Computed values

Compound & Space group & Theory & Magnetic moment [μB per atom] \\
\hline
Y3InO6 & R-3 & r2SCAN+rVV10 & 0.0 \\
CdPo & F-43m & r2SCAN+rVV10 & 0.0 \\
MgZnTeSe & #160 & HSE06+D3 & 0.0 \\
CuMg2InSe4 & #8 & r2SCAN+rVV10 & 0.0 \\